r2SCAN on HSE06 geometries gives titanium-site manganese in tetragonal strontium titanate (space group I4/mcm) (charge -2, spin 5/2, about Ci symmetry, nucleus: Mn with 6 O at 2.08 to 2.09 Å, part of the defect and with the most spin) (remark: not checked against measurements; some of the distortion may be the host's own) a nuclear quadrupole coupling constant of ⁵⁵Mn of -5.57 MHz. HSE06 gives tin-site manganese in rutile tin dioxide (space group P4$_2$/mnm) (charge -1, spin 2, about C2h symmetry, nucleus: Mn with 6 O at 1.95 to 2.12 Å, part of the defect and with the most spin) (remark: not checked against measurements) a nuclear quadrupole coupling constant of ⁵⁵Mn of 67.3 MHz and a η$_Q$ of 0.67. HSE06 predicts that Mn on B's site in BN (space group F-43m) (charge 0, spin 2, about D2d symmetry, nucleus: Mn with 4 N at 1.81 to 1.82 Å, part of the defect and with the most spin) (remark: not checked against measurements; the ground state is unsure) has a nuclear quadrupole coupling constant of ⁵⁵Mn of 12.4 MHz and a η$_Q$ of 0.00. HSE06 predicts that hafnium-site manganese in ordered Hf$_{0.5}$Zr$_{0.5}$O$_2$ (space group Pc) (polar orthorhombic phase, Hf and Zr in alternate (001) planes, charge 0, spin 3/2, about C1 symmetry, nucleus: Mn with 6 O at 1.85 to 2.06 Å, part of the defect and with the most spin) (remark: not checked against measurements) has a nuclear quadrupole coupling constant of ⁵⁵Mn of 10.0 MHz and a η$_Q$ of 0.83. HSE06 predicts that a pair made of gallium-site manganese and gallium-site boron in GaN (gallium nitride) (charge 0, spin 2, about C1 symmetry, nucleus: Mn with 4 N at 1.98 to 2.00 Å, part of the defect and with the most spin) (remark: not checked against measurements) has a nuclear quadrupole coupling constant of ⁵⁵Mn of -23.2 MHz and a η$_Q$ of 0.38. PBEsol on HSE06 geometries predicts that Mn on Si's site in Si2N2O (space group Cmc21) (charge +1, spin 1, about C1 symmetry, nucleus: Mn with 1 O at 1.68 Å and 3 N at 1.75 to 1.76 Å, part of the defect and with the most spin) (remark: not checked against measurements) has a nuclear quadrupole coupling constant of ⁵⁵Mn of 15.2 MHz. PBEsol on HSE06 geometries gives titanium-site manganese in anatase (titanium dioxide) (charge -2, spin 5/2, about D2d symmetry, nucleus: Mn with 6 O at 2.05 to 2.19 Å, part of the defect and with the most spin) (remark: not checked against measurements) a nuclear quadrupole coupling constant of ⁵⁵Mn of 10.4 MHz.